[r²SCAN molecular dynamics] initially bare amorphous HfO2 surface modified by 2.5 added HCl per nm², recoil ejection of Hf from the surface, kick along the outward normal to the Hf atom, which has 5 Hf-O and 2 Hf-Cl bonds to the surface and lies 1.56 Å below the highest atom, 1.19 nm² cell at 0 K, one trajectory after a recoil of 19.06 eV (remark: may be off, as the trajectory didn't conserve energy well; a learned potential made the glass): angle of departure from the surface normal as the recoiling HfClO(OH) comes clear = 17 degrees, tangential translational energy of the HfClO(OH) fragment as it breaks free of the surface = 0.13 eV, internal kinetic energy of HfClO(OH) at the moment of escape = 1.84 eV, kinetic energy Ek of the slab as the HfClO(OH) comes free of the surface = 3.25 eV, maximum slab-atom displacement d_max as the HfClO(OH) clears the surface = 3.33 Å
[r²SCAN molecular dynamics] MoS2 monolayer with S partially exchanged for Cl (8.6 × 10¹⁴ cm⁻²), recoil ejection of MoCl from the surface, kick along the outward normal to the group MoCl as a whole with ligands that it shared with its neighbours, which has 3 Mo-S, 2 Mo-Cl and 2 Cl-Mo bonds to the surface and whose Mo lies 1.97 Å below the highest atom, 1.40 nm² cell at 0 K, one trajectory after a recoil of 12.84 eV: angle of departure from the surface normal as the recoiling MoCl2 comes clear = 1 degrees, tangential translational energy of the MoCl2 fragment as it breaks free of the surface = 0.00 eV, internal kinetic energy of MoCl2 at the moment of escape = 0.90 eV, kinetic energy Ek of the slab as the MoCl2 comes free of the surface = 1.71 eV, maximum slab-atom displacement d_max as the MoCl2 clears the surface = 0.93 Å